DFT results

trigonal YSc3Al2N6 [P3m1] by PET-OMat-S (machine-learned potential) → bulk modulus 199 GPa
AgSbTe2 [R-3m] by r2SCAN → density of states within about 0.2 eV of the Fermi level 0.192 states/eV per atom, mean Fermi velocity 5.943 10⁵ m/s
sphalerite-type cadmium(II) selenide, (110)-oriented surface, 6.5 Å thin film by PET-OMAD-S (machine-learned potential) → surface energy 0.4 J/m²
cubic GdSb (gadolinium monoantimonide) [Fm-3m], neutral vacancy on the antimony sublattice, supercell size: 32 atoms, chemical potential limit: Sb-rich by r2SCAN (remark: doubtful: it includes the strain energy of another functional's geometry) → formation energy 3.3 eV